DFT results

| compound | theory | shortest interatomic distance to Hf at the top of the lowest hopping barrier [Å] | elevation above the unadsorbed surface's outermost atom at the activated state of the easiest hop [Å] | Hirshfeld spin moment (absolute value) of the diffusing adatom at the top of the lowest hopping barrier [μ_B] |
|---|---|---|---|---|
| Pt/Hf(0001) (single adatom) | PBEsol | 2.53 | 1.82 | 0.00 |